Simulation summary

Calculations on AlSi5B23 (P1) with HSE06 yield a theoretical direct gap Eg^dir of 2.11 eV. Calculations on CoFeSe3 (Pmn21) with r2SCAN+rVV10 yield a formation energy of -0.21 eV/atom. Calculations on CaFe4V2O12 (R3m) with r2SCAN+U yield a formation energy of -2.12 eV/atom. With r2SCAN, we obtain for Ba3La2Sb4 (C2221) a total magnetic moment per atom of 0.00 μ_B/atom. Calculations on the (010) face of ZnPt3O4 (Cmmm) with r2SCAN yield an electron work function of 4.89 eV. With r2SCAN, we obtain for V2Mo2C3 (C2/m) a bulk modulus B of 254 GPa. Calculations on NiGaSbS4 (Pbca) with r2SCAN+rVV10 yield a formation energy of -0.52 eV/atom. With r2SCAN+rVV10, we obtain for AgCuFeAlTe4 (Pmm2) a largest site-resolved magnetic moment of 3.41 μB, a μ0M of 0.00 T and a min(E_non-FM) − EFM of -325 meV per magnetic atom. With r2SCAN, we obtain for Cu3MoO3 (Amm2) a formation energy of -1.13 eV/atom. Calculations on Cr2MoO6 (Pbcn) with r2SCAN yield a total magnetic moment per atom of 0.00 μ_B/atom. Calculations on Co4Pd12S7 (I-43m) (j: 0.6, double counting: fixed, bands: pbesol, kelvin: 600) with PBEsol+DMFT at 600 K with J = 0.6 eV and a fixed double counting yield a magnetic-ion character at the poorer band edge in DMFT, set to 0 if gapless or if a wide band determines the gap of 0.00 %. With DD-RSH-CAM with spin-orbit coupling, we obtain for Rb3Na2SiP3 (Cmce) a theoretical bandgap of 2.29 eV. With r2SCAN, we obtain for RaCdO2 (I4/mcm) an energy relative to competing phases of 100 meV per atom. Calculations on orthorhombic LiO2 with r2SCAN+rVV10 yield a formation energy of -1.04 eV/atom. With r2SCAN, we obtain for the (140) face of As4Te4 (P2_1/c) a surface energy σ of 0.08 J/m2. Calculations on Au2HgAs2 (C2/m) with r2SCAN+rVV10 yield a total magnetic moment per atom of 0.00 μ_B/atom. With r2SCAN, we obtain for CuRuO3 (P1) a volume of 10.3 Å^3/atom. Calculations on the (111) face of Zr2(CN2)N2 (P2_1/c) with r2SCAN yield an E_vac − E_VBM of 6.10 eV. Calculations on YNiHfN3 (Cmcm) with r2SCAN yield a formation energy of -1.36 eV/atom. Calculations on ScGe3N5 (Pnma) with r2SCAN yield a volume of 12.6 Å^3/atom. With r2SCAN, we obtain for ScV2Pd4Sb4 (I-42m) a theoretical density of 7.45 g cm⁻³, an energy relative to competing phases of 114 meV per atom, an E_coh of 4.11 eV/atom and a density of states at the Fermi energy of 0.45 per eV per atom. Calculations on BaBiCuF7 (Pna21) with r2SCAN yield a volume of 14.3 Å^3/atom. Calculations on Cr2GeO5 (P-1) with r2SCAN+U+rVV10 yield a volume of 10.4 Å^3/atom. With r2SCAN, we obtain for Fe4Os (Fmmm) a theoretical density of 10.99 g cm⁻³, an energy relative to competing phases of 91 meV per atom, an E_coh of 5.27 eV/atom and a density of states at the Fermi energy of 0.73 per eV per atom.